Calculated properties

* amorphous indium-zinc oxide (2:1 In:Zn), In atom (bonded to 5 O; 3.82 Å from the defect) at an O vacancy holding two H (charge 0; as two H on metals; the missing O was bonded to 4 In; nearest metals In at 1.7 Å, In at 2.4 Å, In at 2.4 Å, In at 2.8 Å and Zn at 3.7 Å): DFT-r2SCAN (remark: not checked against measurements; a learned potential made the glass; includes a lasting rearrangement of the glass; with the core hole its sign may differ) ΔEB(In 1s, initial state) with respect to the pristine-film In average 0.40 eV, In 1s binding energy shift without final-state effects, relative to the same atom in the absence of the defect 0.07 eV
* amorphous indium-zinc oxide (1:1 In:Zn), In atom (bonded to 6 O; 3.84 Å from the defect) at an O vacancy with one H 2.0 Å away (charge -1; as H on metal; the missing O was bonded to 3 In and 1 Zn; the metals nearest to the vacant site are Zn at 1.5 Å, In at 2.0 Å, In at 2.3 Å, In at 2.8 Å and In at 3.0 Å): DFT-r2SCAN (remark: not checked against measurements; a learned potential made the glass; it may ionize in a larger cell; metals trap two of the electrons, and in HSE06 such forms are almost never as stable as charge +1; without the cell's charged background, about 0.2 eV higher per unit of positive charge; with the core hole its sign may differ) ΔEB(In 1s, initial state) with respect to the pristine-film In average 0.10 eV, In 1s binding energy shift without final-state effects, relative to the same atom in the absence of the defect -0.04 eV
* amorphous indium-zinc oxide (1:3 In:Zn), In atom (bonded to 6 O; to 5 O without the defect; 2.43 Å from the defect) at an O vacancy (charge +2; the missing O was bonded to 2 In and 1 Zn; nearest metals In at 2.4 Å, In at 2.4 Å, Zn at 2.7 Å, Zn at 3.0 Å and Zn at 3.4 Å): DFT-r2SCAN (remark: not checked against measurements; a learned potential made the glass; without the cell's charged background, about 0.2 eV higher per unit of positive charge; with the core hole its sign may differ) ΔEB(In 1s, initial state) with respect to the pristine-film In average -0.12 eV, In 1s binding energy shift without final-state effects, relative to the same atom in the absence of the defect -0.01 eV
* amorphous indium-gallium oxide (3:1 In:Ga), In atom (bonded to 6 O; 3.90 Å from the defect) at interstitial H (charge -1; as a hydroxyl; nearest metals In at 2.6 Å, In at 2.6 Å, In at 2.9 Å, In at 3.2 Å and In at 3.5 Å): DFT-r2SCAN (remark: not checked against measurements; a learned potential made the glass; metals trap two of the electrons, and in HSE06 such forms are almost never as stable as charge +1; without the cell's charged background, about 0.2 eV higher per unit of positive charge; with the core hole its sign may differ) ΔEB(In 1s, initial state) with respect to the pristine-film In average -0.13 eV, In 1s binding energy shift without final-state effects, relative to the same atom in the absence of the defect 0.15 eV